DFT results

Compound & Case & Method & Remark & Result \\
\hline
hydroxylated monoclinic HfO$_2$($\bar{1}$11) surface with 2.3 terminal and 2.3 bridging OH groups per nm² & reaction Ru(tmm)(CO)3 → Ru(tmm)(CO)2* + CO (Ru(tmm)(CO)3 = tricarbonyl(trimethylenemethane)ruthenium) at a full inhibitor layer of (dimethylamino)trimethylsilane (bound by SiMe3(NMe2) + H* → SiC3H9* + C2H7N; 3.1 per nm²), 1.31 nm² cell, gas at 10 Pa & transition-state theory on r2SCAN+rVV10 & not checked against measurements; from a constrained structure, not a true saddle; with estimated vibrations & E$_a$(from adsorbed state, 250 °C) in the Arrhenius rate law 4.82 eV; lg(A/s⁻¹) for the forward reaction of the adsorbed reactant, T = 250 °C 12.8; base-10 logarithm of the unimolecular rate constant from the adsorbed state in s⁻¹ at 250 °C -33.7; decadic logarithm of the reaction probability per incident molecule at 250 °C -48.1 \\
clean TiN(100) & reaction [C4H9S]* + Y(MeCp)3 → MeCp* + [C4H9S]Y(MeCp)2 (Y(MeCp)3 = tris(methylcyclopentadienyl)yttrium) at a full inhibitor layer of butanethiol (bound by BuSH → C4H9S* + ½ H2; 5.6 per nm²), 1.78 nm² cell, gas at 10 Pa & transition-state theory on optB88-vdW//r2SCAN+rVV10 & not checked against measurements; an inhibitor lifts off the surface, over an unknown barrier; from a constrained structure, not a true saddle; its electronic state is in doubt; the reference layer relaxed to a lower form; with estimated vibrations & E$_a$(from adsorbed state, 250 °C) in the Arrhenius rate law 4.99 eV; base-10 logarithm of the unimolecular rate constant from the adsorbed state in s⁻¹ at 250 °C -34.7 \\